Computed values

Formula  Symmetry  System  Method  Remark  Result
Sr$_2$TaO$_4$  No. 139  -  DFT (PBEsol)  -  minimum optical phonon frequency ω$_{min}$ at the Γ point (imaginary modes negative) 89.51 cm⁻¹
U$_2$SbN$_2$  No. 164  -  r2SCAN meta-GGA  -  density of states within about 0.4 eV of the Fermi energy 0.818 states/eV per atom; spin polarisation in the vicinity of the Fermi level 78.79 %; largest atomic spin magnetic moment 1.400 Bohr magnetons
Pb$_2$TiSnO$_6$  No. 146  point defect In$_{\mathrm{Pb}}$ (site 2 of 2), 1 in every 8 substituted  DFT (PBEsol)  doubtful: it relaxed to a cell whose proportions differ from the given one's by over 8%  total spin magnetic moment of the cell 0.556 Bohr magnetons; largest atomic spin magnetic moment 0.091 Bohr magnetons
Ca3IrNi6B2  C2/m  Ga substituting for B, 1 in 6  HSE06 hybrid DFT  -  density of states within about 0.4 eV of the Fermi energy 0.358 states/eV per atom
Sc$_4$Se$_3$S$_3$  No. 12  -  GLLB-SC  doubtful  average electron effective mass 0.84 m_e
orthorhombic SrSnO3  Pnma  Na substituting for Sr, 1 in 8  MACE-MPA-0 (machine-learned potential)  -  ΔE$_{sub}$ 3.95 eV
AgAu$_2$Ge  No. 63  -  r2SCAN-L  -  density of states within about 0.4 eV of the Fermi energy 0.308 states/eV per atom
K2TiNbO6  P4mm  Bi substituting for Ti, 1 in 4  r2SCAN meta-GGA  doubtful  density of states within about 0.4 eV of the Fermi energy 0.336 states/eV per atom; total spin magnetic moment of the cell 2.965 Bohr magnetons
Pt7Cu  Fm-3m  Sb substituting for Cu, 1 in 4  rev-vdW-DF2  doubtful  density of states within about 0.4 eV of the Fermi energy 1.109 states/eV per atom
YTa$_7$Se$_4$  No. 38  middle pair  rev-vdW-DF2  doubtful: it includes the strain energy of another functional's geometry  energy of the pair relative to the two isolated defects 0.067 eV
MnPt$_5$Ni$_6$  No. 65  -  r2SCAN meta-GGA  doubtful  ΔH$_f$ -0.19 eV per atom
cubic perovskite BaSnO$_3$  -  point defect Mg$_{\mathrm{Sn}}$, 1 in every 8 substituted  MS0  -  total spin magnetic moment of the cell 2 Bohr magnetons; largest atomic spin magnetic moment 0.170 Bohr magnetons